First-principles data

Crystal	Space group	Case	Functional	Remark	Result
m-ZrO2 (-111) slab in vacuum (P21/c, 5 cation layers)	-	with 4 × (O replaced by NH) on each face per 44 Å² cell	PBEsol on r2SCAN+rVV10 geometries	not checked against measurements	surface formation energy (mean of both faces, relative to the crystal and free NH3 and H2O at 0 K) 2.62 J m-2; total energy referenced to the monoclinic (P21/c) bulk crystal and isolated NH3 and H2O at T = 0 K 725.7 meV per cation; reaction energy ΔE per replacement of O with NH on the pristine film, consuming NH3 and releasing H2O (negative if favourable) 1.065 eV
cubic gallium arsenide	F-43m	in tension along [221], other stresses relaxed	r²SCAN	-	stiffness of the softest long-wavelength acoustic mode at a tensile strain of 15% 12.2 GPa
gas-phase dissociative ionization e⁻ + Rh(Me-amd)(cod) → Rh(Me-amd) + cod⁺ + 2 e⁻	-	Me-amd: N,N'-dimethylacetamidinato, cod: 1,5-cyclooctadiene	r2SCAN-D4//ωB97X-D3(BJ)	not checked against measurements; a ground state's spin is unsure	thermodynamic energy threshold E_thr at 0 K 12.39 eV
elementary step AlH(CH3)Cl* + * → Al(CH3)Cl* + H* on Al3Ta(110) with Al termination	-	-	rev-vdW-DF2	-	Al-H separation at the saddle point for the dissociating bond 2.58 Å; abs(ν_imag) at the TS, rigid slab 361 cm-1; net adsorbate charge at the transition state from Bader analysis -1.03 e; zero-point vibrational energy correction to the forward reaction barrier -0.06 eV